DFT (PBEsol) run on Ca3YTe4 (Cmmm) finished: density of states N(E) averaged over approximately EF ± 0.2 eV = 0.283 states/eV per atom, Voigt–Reuss–Hill shear modulus = 27.82 GPa, E_Hill = 69.62 GPa, Voigt-Reuss-Hill Poisson ratio ν_VRH = 0.251, polycrystalline longitudinal sound velocity = 4.108 km/s, vt (polycrystal) = 2.367 km/s
DFT (r2SCAN) run on Ir2AgRu4 (Imm2) finished: density of states N(E) averaged over approximately EF ± 0.2 eV = 0.934 states/eV per atom
r²SCAN+SOC run on HfPd2In (P4/mmm, No. 123), +0.75% uniaxial strain along [100] finished: density of states N(E) averaged over approximately EF ± 0.2 eV = 0.462 states/eV per atom, average band velocity magnitude at EF = 4.346 10⁵ m/s, strain-induced change in total energy = 0.254 meV per atom, uniaxial stress (+ tensile, − compressive) = 0.613 GPa
r²SCAN+SOC run on AgInSn5 (P4/mmm, No. 123) finished: density of states N(E) averaged over approximately EF ± 0.2 eV = 0.506 states/eV per atom
WC run on CrS (P63/mmc, No. 194), +2.4% biaxial strain in the (0001) plane, other dimensions held finished: density of states N(E) averaged over approximately EF ± 0.2 eV = 0.722 states/eV per atom, average band velocity magnitude at EF = 3.059 10⁵ m/s, maximum local spin moment = 2.532 μB [experimental value: unstrained CrS (monoclinic, C2/c): ordered moment 3.4 μB (for Cr, neutron diffraction)]
DFT (r2SCAN) run on La3AuN3 (P4/mmm, No. 123), +2.25% uniaxial strain along [100], other dimensions held finished: density of states N(E) averaged over approximately EF ± 0.2 eV = 0.262 states/eV per atom, strain-induced change in total energy = 5.597 meV per atom, uniaxial stress (+ tensile, − compressive) = 4.235 GPa
rev-vdW-DF2 run on HfPd2Se6 (C2/m, No. 12) finished: density of states N(E) averaged over approximately EF ± 0.2 eV = 0.164 states/eV per atom
mTASK run on Fe2PtCo3Ir2 (Pmmm, No. 47) finished: density of states N(E) averaged over approximately EF ± 0.2 eV = 0.562 states/eV per atom, spin polarisation of the electronic states near the Fermi level = -49.30 %, maximum local spin moment = 3.308 μB
DFT (PBEsol) run on Ti3TaAl2C2 (P3m1, No. 156) finished: density of states N(E) averaged over approximately EF ± 0.2 eV = 0.369 states/eV per atom
DFT (LDA) run on Y3Rh2PtIn3 (P-62m, No. 189) (remark: doubtful) finished: density of states N(E) averaged over approximately EF ± 0.2 eV = 0.623 states/eV per atom
DFT (r2SCAN) run on NbAu2 (Immm, No. 71) finished: density of states N(E) averaged over approximately EF ± 0.2 eV = 0.455 states/eV per atom, average band velocity magnitude at EF = 4.550 10⁵ m/s
DFT (LDA) run on Hf4CuAl (P4/mmm, No. 123) finished: density of states N(E) averaged over approximately EF ± 0.2 eV = 0.806 states/eV per atom
vdW-DF2 run on ZrHf2N (P4/nmm, No. 129) finished: density of states N(E) averaged over approximately EF ± 0.2 eV = 0.761 states/eV per atom
DFT (r2SCAN) run on FeNi4Zn3 (P4/mmm) finished: density of states N(E) averaged over approximately EF ± 0.2 eV = 0.462 states/eV per atom, spin polarisation of the electronic states near the Fermi level = -35.12 %, maximum local spin moment = 3.106 μB
AM05 run on Cu2GeSTe2 (Imm2), +2.25% shear strain between [100] and [010] finished: density of states N(E) averaged over approximately EF ± 0.2 eV = 0.271 states/eV per atom
PBEsol+SOC run on CoRh (P4/nmm, No. 129) (remark: doubtful) finished: density of states N(E) averaged over approximately EF ± 0.2 eV = 1.330 states/eV per atom
WC run on Ti2V2C3N (R-3m) finished: density of states N(E) averaged over approximately EF ± 0.2 eV = 0.452 states/eV per atom
DFT (PBEsol) run on CuGa2Te4 (P-42m, No. 111) finished: density of states N(E) averaged over approximately EF ± 0.2 eV = 0.488 states/eV per atom, energy per atom referenced to the Fmm2 structure = 6.04 meV per atom
DFT (LDA) run on VPtS3Se (Pm, No. 6), on the lattice of SnPtS3Se finished: density of states N(E) averaged over approximately EF ± 0.2 eV = 0.599 states/eV per atom, spin polarisation of the electronic states near the Fermi level = 76.12 %, maximum local spin moment = 1.137 μB
hybrid DFT (HSE06) run on In2AlSbAs2 (P-3m1) finished: density of states N(E) averaged over approximately EF ± 0.2 eV = 0.347 states/eV per atom
optB86b-vdW run on URuSn5 (P4/mmm) finished: density of states N(E) averaged over approximately EF ± 0.2 eV = 1.208 states/eV per atom, spin polarisation of the electronic states near the Fermi level = 58.47 %, maximum local spin moment = 2.172 μB
DFT (LDA) run on ordered TiS0.5Se0.5Te (R3m, No. 160) finished: density of states N(E) averaged over approximately EF ± 0.2 eV = 0.616 states/eV per atom
r²SCAN+rVV10 run on Nb6MoRu (I4/mmm), +2.4% shear strain between [110] and [001] finished: density of states N(E) averaged over approximately EF ± 0.2 eV = 0.622 states/eV per atom
LAK run on NiGaSe2 (P-4m2, No. 115) finished: density of states N(E) averaged over approximately EF ± 0.2 eV = 0.691 states/eV per atom, average band velocity magnitude at EF = 2.801 10⁵ m/s
DFT (PBEsol) run on Cu2Ag (I4/mmm, No. 139) finished: density of states N(E) averaged over approximately EF ± 0.2 eV = 0.285 states/eV per atom, average band velocity magnitude at EF = 10.27 10⁵ m/s, Voigt–Reuss–Hill shear modulus = 39.97 GPa, E_Hill = 109.8 GPa, elastic stiffness constant C11 = 201.3 GPa, elastic stiffness constant C12 = 98.67 GPa
r²SCAN+SOC run on ordered LaCd3Si0.5Ge0.5 (Amm2, No. 38) finished: density of states N(E) averaged over approximately EF ± 0.2 eV = 0.261 states/eV per atom
DFT (r2SCAN) run on VPd3 (P63/mmc), +0.75% biaxial strain in the (0001) plane finished: density of states N(E) averaged over approximately EF ± 0.2 eV = 0.743 states/eV per atom, spin polarisation of the electronic states near the Fermi level = 57.92 %, maximum local spin moment = 1.534 μB
DFT (LDA) run on C40 VSi2 (P6222), -2% uniaxial strain along [0001] finished: density of states N(E) averaged over approximately EF ± 0.2 eV = 0.547 states/eV per atom
LDA+SOC run on gamma′-NbCo3, -0.8% uniaxial strain along [001] finished: density of states N(E) averaged over approximately EF ± 0.2 eV = 1.062 states/eV per atom, average band velocity magnitude at EF = 2.528 10⁵ m/s
hybrid DFT (HSE06) run on Mg2RuAl (P63/mmc, No. 194) finished: density of states N(E) averaged over approximately EF ± 0.2 eV = 0.327 states/eV per atom
hybrid DFT (HSE06) run on ZnTaNi2 (P4/mmm, No. 123) finished: density of states N(E) averaged over approximately EF ± 0.2 eV = 0.405 states/eV per atom, average band velocity magnitude at EF = 5.609 10⁵ m/s, Voigt–Reuss–Hill shear modulus = 71.53 GPa, E_Hill = 189.5 GPa, elastic stiffness constant C11 = 251.8 GPa, elastic stiffness constant C12 = 146.7 GPa
DFT (LDA) run on Ta2GeSeTe (P3m1, No. 156) finished: density of states N(E) averaged over approximately EF ± 0.2 eV = 0.296 states/eV per atom